Computed values

HfO2 (polar orthorhombic Pca2₁) doped with Be on 3.12% of the cation sublattice and charge-balanced by vacancies on 1.56% of O sites, (001) thin film under 0% biaxial strain, one quasirandom Hf31BeO63 supercell by r²SCAN+rVV10 => ⟨Z*⟩ of Be 1.98 e, ⟨Z*⟩ of Hf 5.19 e, ⟨Z*⟩ of O -2.58 e
ZrO2 (polar orthorhombic Pca2₁) doped with Be on 9.38% of the cation sublattice and charge-balanced by vacancies on 4.69% of O sites, fully relaxed Zr29Be3O61 supercell, one special quasi-random structure by r²SCAN+rVV10 (remark: a more distorted form of the stress-free polar phase is lower) => ⟨Z*⟩ of Be 2.00 e, ⟨Z*⟩ of Zr 5.25 e, ⟨Z*⟩ of O -2.59 e
ZrO2 (polar orthorhombic Pca2₁) doped with Be on 3.12% of the cation sublattice and charge-balanced by vacancies on 1.56% of O sites, (111) thin film under 0% biaxial strain, one quasirandom Zr31BeO63 supercell by r²SCAN+rVV10 => ⟨Z*⟩ of Be 1.99 e, ⟨Z*⟩ of Zr 5.36 e, ⟨Z*⟩ of O -2.67 e
P21/c monoclinic phase of Hf0.5Zr0.5O2 with Be dopants at 3.12% of cation sites and charge-neutralizing O vacancies at 1.56% of sites, epitaxially strained to the (111) plane of the polar phase at -2% biaxial strain, in its own lowest-energy orientation, single Zr16Hf15BeO63 SQS by r²SCAN+rVV10 (remark: the monoclinic phase is strongly distorted) => ⟨Z*⟩ of Be 2.00 e, ⟨Z*⟩ of Hf 5.19 e, ⟨Z*⟩ of Zr 5.26 e, ⟨Z*⟩ of O -2.60 e